Relaxed structures from a DFT study of C on O's site next to Mg on Hf's site in HfO2 (Pca21); on the O site with 3 Hf at a mean 2.10 Å

They can include metastable forms, forms that only their symmetry keeps from distorting, and reference structures, such as a clean host or a free molecule. Many lattices were held, and may come from another functional. Learned potentials proposed many of the starting structures, and made any amorphous part.

A supercell with the defect (1 C, 47 Hf, 1 Mg and 95 O atoms, charge +1, net moment 1 μB), relaxed in HSE06:
144
Lattice="-5.2461 -10.0602 5.0588 -5.2461 5.0301 -10.1176 5.2461 -5.0301 -10.1176" pbc="T T T"
Hf -0.148 -1.045 -17.831
O -1.357 -4.866 -16.453
O -1.331 0.156 -16.512
O -2.808 -2.766 -15.725
Hf -2.413 -6.214 -15.155
Mg -2.616 -0.709 -15.204
Hf 0.227 -3.986 -15.109
C -1.613 -2.681 -15.027
O -3.829 -5.247 -13.894
O -1.194 -4.951 -13.853
O -3.919 -0.133 -13.866
O -1.236 0.219 -13.895
O -1.877 -2.323 -13.686
O -4.544 -7.914 -13.363
O -1.915 -7.252 -13.362
O 0.711 -2.85 -13.377
O -4.518 -2.884 -13.331
Hf -0.163 -1.133 -12.679
Hf -2.79 -8.902 -12.627
Hf -0.166 -6.264 -12.591
Hf -5.431 -6.245 -12.62
Hf -2.816 -3.939 -12.597
Hf 2.448 -3.84 -12.64
Hf -2.814 1.18 -12.645
O -4.043 -10.301 -11.388
O -1.408 -9.881 -11.368
O -4.036 -5.234 -11.376
O 1.209 -5.211 -11.378
O -1.427 -4.894 -11.351
O 3.834 -4.82 -11.4
O -4.03 -0.188 -11.359
O -1.42 0.166 -11.391
O -0.768 -2.221 -10.969
O -3.333 -2.857 -10.874
O -3.333 -7.917 -10.834
O -5.953 -7.209 -10.825
O -0.702 -7.229 -10.793
O 1.909 -2.85 -10.845
O -5.953 -2.17 -10.832
O -3.335 2.174 -10.819
Hf -2.448 -11.247 -10.107
Hf -5.098 -8.918 -10.12
Hf 0.197 -8.901 -10.079
Hf -2.457 -6.24 -10.074
Hf 2.79 -6.189 -10.126
Hf -5.08 -3.854 -10.116
Hf 0.157 -3.847 -10.121
Hf -2.46 -1.17 -10.113
Hf -5.071 1.192 -10.106
O -3.845 -10.251 -8.863
O -3.835 -5.22 -8.853
O 1.414 -5.215 -8.863
O -6.457 -4.835 -8.858
O 4.023 -4.802 -8.922
O -6.466 0.203 -8.852
O -1.214 0.179 -8.868
O -1.205 -9.871 -8.84
O -1.209 -4.841 -8.844
O -3.843 -0.167 -8.848
O 0.715 -2.83 -8.351
O -1.904 -12.219 -8.299
O -4.53 -7.887 -8.31
O -7.172 -7.18 -8.29
O -1.898 -7.208 -8.276
O 3.375 -7.167 -8.274
O -4.522 -2.86 -8.32
O -7.148 -2.166 -8.317
O -1.906 -2.184 -8.336
O -4.572 2.186 -8.262
O 0.771 -7.884 -8.239
Hf -0.155 -11.202 -7.561
Hf -2.799 -8.886 -7.581
Hf 2.529 -8.892 -7.616
Hf -5.419 -6.207 -7.594
Hf -0.151 -6.183 -7.578
Hf -2.79 -3.869 -7.581
Hf 2.441 -3.858 -7.579
Hf -8.037 -3.849 -7.598
Hf -5.404 -1.188 -7.589
Hf -0.176 -1.165 -7.591
Hf -2.816 1.183 -7.577
O 1.15 -5.118 -6.366
O -4.055 -10.253 -6.34
O 1.239 -10.094 -6.297
O -1.423 -9.869 -6.307
O -9.269 -5.194 -6.334
O -4.036 -5.232 -6.326
O -1.431 -4.872 -6.316
O -6.653 -4.834 -6.327
O -3.986 -0.25 -6.328
O -1.412 0.204 -6.329
O -0.694 -12.194 -5.769
O -3.305 -7.904 -5.77
O -5.951 -7.204 -5.78
O -3.319 -2.886 -5.766
O 1.937 -2.871 -5.76
O -8.583 -2.811 -5.807
O -5.94 -2.185 -5.777
O -0.711 -2.167 -5.801
O -3.445 2.193 -5.78
O -0.588 -7.202 -5.746
Hf 0.183 -13.881 -5.095
Hf -5.075 -8.884 -5.053
Hf -7.678 -6.207 -5.071
Hf -5.066 -3.877 -5.056
Hf -2.432 -1.193 -5.061
Hf -2.465 -11.238 -5.05
Hf 0.131 -8.903 -4.96
Hf -2.446 -6.211 -5.047
Hf 0.144 -3.848 -5.033
O -3.832 -10.233 -3.805
O -1.207 -9.886 -3.786
O -9.097 -5.213 -3.823
O -3.839 -5.244 -3.794
O -6.464 -4.86 -3.793
O -1.249 -4.837 -3.791
O -3.831 -0.216 -3.776
O -1.22 0.189 -3.804
O -7.176 -7.202 -3.251
O -1.889 -7.222 -3.262
O -1.923 -12.224 -3.242
O -4.544 -7.89 -3.247
O -4.538 -2.889 -3.238
O 0.704 -2.812 -3.247
O -1.916 -2.173 -3.24
Hf -2.805 -8.882 -2.514
Hf -5.427 -6.208 -2.52
Hf -0.154 -6.187 -2.536
Hf -2.795 -3.868 -2.527
Hf -0.176 -1.154 -2.522
O -4.037 -10.249 -1.268
O -1.413 -9.878 -1.265
O -4.034 -5.22 -1.253
O -1.397 -4.836 -1.264
O -3.342 -7.881 -0.725
O -5.991 -7.221 -0.727
O -3.322 -2.86 -0.703
O -0.699 -2.14 -0.696
Hf -2.456 -11.234 0.015
Hf -5.078 -8.888 0.007
Hf -2.439 -6.21 -0.004
O -3.838 -10.224 1.257
O -3.818 -5.222 1.281
O -4.542 -7.868 1.814
